Calculations on Al2Sc (#227) with PBEsol on rescaled r2SCAN geometries (remark: not checked against measurements) yield an area-normalized bulk ballistic conductance G_bal/A along [110] at room temperature of 0.545 ×10¹⁵ S/m².